| Compound | Case | Functional | Remark | ΔE_mix vs. isostructural 2D SnCdO₂ and 2D SnMgO₂ [meV atom⁻¹] |
|---|---|---|---|---|
| ordered SnMg₀.₅Cd₀.₅O₂ | isolated sheet | WC | doubtful: it includes the strain energy of another functional's geometry | 3.199 |